Relaxed structures from a DFT study of the etch step (*Si)2(*SiH)Si• + HBr(g) → (*Si)2(*SiH)SiBr + H(g) (the dangling bond taking Br from HBr) on Si(100)-(2×1), with one H on each dimer atom

They can include metastable forms, forms that only their symmetry keeps from distorting, and reference structures, such as a clean host or a free molecule. Many lattices were held, and may come from another functional. Learned potentials proposed many of the starting structures, and made any amorphous part.

A slab (1 Br, 24 H and 56 Si atoms, net moment 1 μB), relaxed in r2SCAN+rVV10 with the first 32 atoms held:
81
Lattice="10.8715 0 0 0 10.8715 0 0 0 27.5" pbc="T T F"
H 0.806 0.806 6.005
H 6.239 0.804 6
H 1.912 1.912 6.005
H 7.35 1.914 6
H 3.524 3.524 6.005
H 8.957 3.522 6
H 4.63 4.63 6.005
H 10.068 4.632 6
H 0.804 6.239 6
H 6.242 6.242 6.005
H 7.348 7.348 6.005
H 1.914 7.35 6
H 3.522 8.957 6
H 8.959 8.959 6.005
H 4.632 10.068 6
H 10.066 10.066 6.005
Si 0 0 6.928
Si 5.436 0 6.928
Si 2.718 2.718 6.928
Si 8.154 2.718 6.928
Si 0 5.436 6.928
Si 5.436 5.436 6.928
Si 2.718 8.154 6.928
Si 8.154 8.154 6.928
Si 4.077 1.359 8.287
Si 9.513 1.359 8.287
Si 1.359 4.077 8.287
Si 6.795 4.077 8.287
Si 4.077 6.795 8.287
Si 9.513 6.795 8.287
Si 1.359 9.513 8.287
Si 6.795 9.513 8.287
Si 8.131 0.023 9.642
Si 5.457 2.696 9.644
Si 10.851 2.739 9.642
Si 8.178 5.411 9.64
Si 2.695 5.458 9.643
Si 0.023 8.13 9.641
Si 5.413 8.175 9.642
Si 2.742 10.848 9.641
Si 1.36 1.357 10.917
Si 4.075 4.077 10.92
Si 6.797 6.793 10.913
Si 9.514 9.512 10.915
Si 6.794 1.358 11.082
Si 9.514 4.075 11.079
Si 1.359 6.795 11.081
Si 4.075 9.51 11.079
Si 2.72 2.716 12.236
Si 5.439 5.433 12.231
Si 8.155 8.151 12.224
Si 0.004 10.867 12.231
Si 8.158 2.716 12.48
Si 10.868 5.44 12.481
Si 2.713 8.156 12.482
Si 5.434 10.865 12.478
Si 9.591 1.279 13.718
Si 4.001 1.425 13.724
Si 1.422 4.001 13.722
Si 6.726 4.151 13.72
Si 4.155 6.728 13.717
Si 9.432 6.872 13.722
Si 6.871 9.431 13.713
Si 1.28 9.587 13.732
Si 2.21 0.504 14.948
Si 0.505 2.206 14.942
Si 4.94 3.213 14.934
Si 3.249 4.905 14.87
Si 7.645 5.943 14.941
Si 5.946 7.647 14.939
Si 10.353 8.664 14.941
Si 8.654 10.365 14.931
H 2.587 0.124 16.342
H 0.124 2.592 16.332
H 5.312 2.846 16.33
H 8.021 5.566 16.335
H 5.573 8.033 16.33
H 10.704 8.295 16.342
H 8.272 10.743 16.324
Br 2.498 6.995 17.508
H 2.06 8 18.427

A slab (1 Br, 24 H and 56 Si atoms, net moment 1 μB), relaxed in r2SCAN+rVV10 with the first 32 atoms held:
81
Lattice="10.8715 0 0 0 10.8715 0 0 0 27.5" pbc="T T F"
H 0.806 0.806 6.005
H 6.239 0.804 6
H 1.912 1.912 6.005
H 7.35 1.914 6
H 3.524 3.524 6.005
H 8.957 3.522 6
H 4.63 4.63 6.005
H 10.068 4.632 6
H 0.804 6.239 6
H 6.242 6.242 6.005
H 7.348 7.348 6.005
H 1.914 7.35 6
H 3.522 8.957 6
H 8.959 8.959 6.005
H 4.632 10.068 6
H 10.066 10.066 6.005
Si 0 0 6.928
Si 5.436 0 6.928
Si 2.718 2.718 6.928
Si 8.154 2.718 6.928
Si 0 5.436 6.928
Si 5.436 5.436 6.928
Si 2.718 8.154 6.928
Si 8.154 8.154 6.928
Si 4.077 1.359 8.287
Si 9.513 1.359 8.287
Si 1.359 4.077 8.287
Si 6.795 4.077 8.287
Si 4.077 6.795 8.287
Si 9.513 6.795 8.287
Si 1.359 9.513 8.287
Si 6.795 9.513 8.287
Si 8.13 0.023 9.643
Si 5.46 2.694 9.641
Si 10.848 2.742 9.642
Si 8.175 5.414 9.641
Si 2.693 5.461 9.642
Si 0.022 8.132 9.642
Si 5.411 8.177 9.642
Si 2.741 10.849 9.641
Si 1.358 1.359 10.914
Si 4.076 4.077 10.91
Si 6.795 6.795 10.915
Si 9.512 9.513 10.917
Si 6.795 1.359 11.084
Si 9.51 4.078 11.08
Si 1.357 6.797 11.082
Si 4.076 9.515 11.08
Si 0.001 0 12.23
Si 2.721 2.716 12.224
Si 5.436 5.432 12.227
Si 8.153 8.153 12.232
Si 8.155 2.718 12.484
Si 10.864 5.441 12.479
Si 2.712 8.161 12.48
Si 5.436 10.869 12.484
Si 9.591 1.281 13.722
Si 3.999 1.433 13.721
Si 1.419 3.992 13.707
Si 6.721 4.155 13.722
Si 4.161 6.734 13.709
Si 9.433 6.874 13.728
Si 6.871 9.433 13.725
Si 1.28 9.593 13.727
Si 2.211 0.51 14.945
Si 0.506 2.21 14.947
Si 4.935 3.219 14.936
Si 3.23 4.921 14.881
Si 7.644 5.943 14.947
Si 5.943 7.647 14.95
Si 10.365 8.66 14.948
Si 8.662 10.364 14.942
H 2.595 0.141 16.338
H 0.127 2.595 16.336
H 5.276 2.875 16.346
H 8.018 5.56 16.339
H 5.556 8.023 16.339
H 10.741 8.284 16.34
H 8.282 10.746 16.333
Br 2.636 5.504 16.985
H 1.882 6.397 19.233

A slab (1 Br, 24 H and 56 Si atoms, net moment 1 μB), relaxed in r2SCAN+rVV10 with the first 32 atoms held:
81
Lattice="10.8715 0 0 0 10.8715 0 0 0 27.5" pbc="T T F"
H 0.806 0.806 6.005
H 6.239 0.804 6
H 1.912 1.912 6.005
H 7.35 1.914 6
H 3.524 3.524 6.005
H 8.957 3.522 6
H 4.63 4.63 6.005
H 10.068 4.632 6
H 0.804 6.239 6
H 6.242 6.242 6.005
H 7.348 7.348 6.005
H 1.914 7.35 6
H 3.522 8.957 6
H 8.959 8.959 6.005
H 4.632 10.068 6
H 10.066 10.066 6.005
Si 0 0 6.928
Si 5.436 0 6.928
Si 2.718 2.718 6.928
Si 8.154 2.718 6.928
Si 0 5.436 6.928
Si 5.436 5.436 6.928
Si 2.718 8.154 6.928
Si 8.154 8.154 6.928
Si 4.077 1.359 8.287
Si 9.513 1.359 8.287
Si 1.359 4.077 8.287
Si 6.795 4.077 8.287
Si 4.077 6.795 8.287
Si 9.513 6.795 8.287
Si 1.359 9.513 8.287
Si 6.795 9.513 8.287
Si 8.131 0.023 9.642
Si 5.46 2.694 9.642
Si 10.849 2.742 9.641
Si 8.176 5.412 9.641
Si 2.694 5.46 9.642
Si 0.022 8.131 9.641
Si 5.412 8.177 9.642
Si 2.742 10.848 9.64
Si 1.355 1.354 10.911
Si 4.076 4.077 10.913
Si 6.798 6.798 10.914
Si 9.512 9.511 10.916
Si 6.796 1.358 11.083
Si 9.511 4.077 11.078
Si 1.358 6.796 11.08
Si 4.077 9.513 11.079
Si 2.725 2.709 12.223
Si 5.441 5.429 12.227
Si 8.157 8.152 12.232
Si 0 10.869 12.229
Si 8.16 2.715 12.481
Si 10.862 5.444 12.476
Si 2.709 8.163 12.478
Si 5.438 10.865 12.481
Si 9.593 1.281 13.721
Si 3.999 1.423 13.72
Si 1.412 3.99 13.699
Si 6.73 4.154 13.72
Si 4.161 6.743 13.707
Si 9.436 6.875 13.731
Si 6.875 9.435 13.722
Si 1.277 9.592 13.728
Si 3.253 4.897 14.817
Si 2.21 0.506 14.947
Si 0.507 2.208 14.944
Si 4.945 3.208 14.928
Si 7.649 5.941 14.948
Si 5.95 7.646 14.945
Si 8.661 10.367 14.94
Si 10.362 8.664 14.951
H 2.59 0.131 16.339
H 0.133 2.608 16.331
H 5.287 2.864 16.337
H 8.021 5.56 16.341
H 5.551 8.021 16.332
H 10.733 8.298 16.346
H 8.279 10.75 16.33
H 2.544 5.428 16.498
Br 1.75 5.94 17.731

A slab (1 Br, 24 H and 56 Si atoms, net moment 1 μB), relaxed in r2SCAN+rVV10 with the first 32 atoms held:
81
Lattice="10.8715 0 0 0 10.8715 0 0 0 27.5" pbc="T T F"
H 0.806 0.806 6.005
H 6.239 0.804 6
H 1.912 1.912 6.005
H 7.35 1.914 6
H 3.524 3.524 6.005
H 8.957 3.522 6
H 4.63 4.63 6.005
H 10.068 4.632 6
H 0.804 6.239 6
H 6.242 6.242 6.005
H 7.348 7.348 6.005
H 1.914 7.35 6
H 3.522 8.957 6
H 8.959 8.959 6.005
H 4.632 10.068 6
H 10.066 10.066 6.005
Si 0 0 6.928
Si 5.436 0 6.928
Si 2.718 2.718 6.928
Si 8.154 2.718 6.928
Si 0 5.436 6.928
Si 5.436 5.436 6.928
Si 2.718 8.154 6.928
Si 8.154 8.154 6.928
Si 4.077 1.359 8.287
Si 9.513 1.359 8.287
Si 1.359 4.077 8.287
Si 6.795 4.077 8.287
Si 4.077 6.795 8.287
Si 9.513 6.795 8.287
Si 1.359 9.513 8.287
Si 6.795 9.513 8.287
Si 8.129 0.024 9.642
Si 5.457 2.697 9.643
Si 10.85 2.741 9.641
Si 8.178 5.412 9.64
Si 2.694 5.46 9.642
Si 0.023 8.131 9.641
Si 5.413 8.176 9.641
Si 2.742 10.848 9.641
Si 1.359 1.358 10.913
Si 4.074 4.079 10.917
Si 6.796 6.795 10.912
Si 9.512 9.513 10.912
Si 6.794 1.36 11.082
Si 9.513 4.076 11.079
Si 1.358 6.796 11.081
Si 4.077 9.512 11.079
Si -0.001 0 12.225
Si 2.718 2.719 12.232
Si 5.436 5.436 12.23
Si 8.153 8.154 12.225
Si 8.156 2.719 12.48
Si 10.867 5.439 12.48
Si 2.714 8.159 12.48
Si 5.435 10.869 12.479
Si 9.59 1.282 13.717
Si 4 1.431 13.719
Si 1.423 4.002 13.72
Si 6.722 4.155 13.718
Si 4.152 6.73 13.718
Si 9.433 6.874 13.72
Si 6.872 9.435 13.718
Si 1.279 9.593 13.72
Si 2.208 0.509 14.939
Si 0.504 2.209 14.94
Si 4.933 3.221 14.929
Si 3.239 4.915 14.881
Si 7.644 5.945 14.938
Si 5.944 7.649 14.939
Si 10.362 8.663 14.936
Si 8.66 10.366 14.934
H 2.585 0.13 16.333
H 0.125 2.586 16.334
H 5.309 2.846 16.323
H 8.021 5.567 16.333
H 5.565 8.027 16.333
H 10.737 8.289 16.332
H 8.282 10.744 16.329
Br 3.459 4.524 18.764
H 4.492 3.659 19.217
